First-principles data

Task: estimate the r2SCAN+rVV10 on r2SCAN geometries result for an extra Zn atom in amorphous Zr2Al2O7 (Fermi level at mid-gap) (remark: not checked against measurements; a learned potential made the glass).
Answer: most stable charge state 2 e

Q: What does r2SCAN molecular dynamics give for the recoil ejection of H from the surface of hydroxylated monoclinic HfO2(-111), with 2.3 terminal OH, 2.3 bridging OH and 2.3 H2O per nm² (single trajectory, topmost H bonded to 1 surface O atom and given 5.961 eV of kinetic energy along the outward normal, 1.31 nm² supercell, T = 0 K)?
A: The rise of the H (at 1.68 fs) is 0.53 Å, the rise of the H (at 3.88 fs) is 1.03 Å, the rise of the H (at 7.79 fs) is 1.51 Å, the rise of the H (at 14.72 fs) is 2.01 Å, the rise of the H (at 22.02 fs) is 2.52 Å and the rise of the H (at 29.37 fs) is 3.03 Å.

Task: estimate the DD-r2SCAN result for the Rh_Sn defect in rutile SnO2 (M_tot = 1 μ_B at q = 0, M_tot = 0 μ_B at q = -1) (remark: such values missed their lab check).
Answer: emission width at 0 K (hole capture at charge -1) 0.52 eV

Task: estimate the r2SCAN result for an ordered substitutional alloy with Y occupying 1/16 of the Cu sites in Cu in Fm-3m, cubic (neutral Cu15Y cell of space group Im-3m, uniaxial tension along [110], other stress components relaxed).
Answer: volume change (at 1% tensile strain) 0.3 %, volume change (at 2.5% tensile strain) 0.6 %, volume change (at 3.8% tensile strain) 0.8 %, volume change (at 4.4% tensile strain) 0.9 %, volume change (at 5% tensile strain) 0.9 % and volume change (at 5.8% tensile strain) 1.0 %

Q: What does ωB97M-V/SMD//B3LYP-D4 give for the aqueous cleavage of the Si-O bond of Si(OH)2F-OH by water (helped by H3PO4) (3 further explicit waters, etchant at 1 mol/L, associative path) (remark: this method missed its lab check)?
A: The Gibbs energy of the reactant complex relative to the separated reactants (25 °C) is 17.5 kJ/mol, the Gibbs energy of the first transition state relative to the separated reactants (Si-O forms, 25 °C) is 35.1 kJ/mol, the Gibbs energy of the first intermediate relative to the separated reactants (adduct, 25 °C) is 32.7 kJ/mol, the Gibbs energy of the second intermediate relative to the separated reactants (adduct, 25 °C) is 52.1 kJ/mol, the Gibbs energy of the third transition state relative to the separated reactants (H transfer, 25 °C) is 55.9 kJ/mol and the Gibbs energy of the third intermediate relative to the separated reactants (adduct, 25 °C) is 34.7 kJ/mol.

Task: estimate the HSE06 result for the Cu_Hf defect in HfSiO4 in I4_1/amd, tetragonal (charge +1, spin 2, about C1 symmetry, nucleus: Hf with 8 O at 2.07 to 2.28 Å, 3.88 Å from the atom with the most spin) (remark: hardly checked against measurements for such a metal; a lower, rearranged state exists; the isotropic part lacks core polarization).
Answer: isotropic ¹⁷⁷Hf hyperfine coupling a -4.63 MHz and axial ¹⁷⁷Hf hyperfine coupling b (A∥ = a + 2b) -0.18 MHz

Task: estimate the rev-vdW-DF2 result for the reaction CHOH* → CH* + OH* on Al/Ru-terminated RuAl(110) (remark: not checked against measurements).
Answer: reaction energy (each species adsorbed separately) -1.14 eV

Task: estimate the r2SCAN+rVV10 result for a surface N atom (bonded to 2 Si, and to Si of the adsorbate; 0.3 Å below the adsorbate-free surface's top heavy atom) beside intact adsorbed SiHCl3 on clean β-Si3N4(0001) slab (surface coverage 0.67 nm⁻²) (remark: the surface is metastable, as it has a lower form; at best metastable, as a reacted form is lower).
Answer: shortest bond length N-Si 1.73 Å, longest bond length N-Si 1.77 Å and bond length N-Si (to the adsorbate) 1.70 Å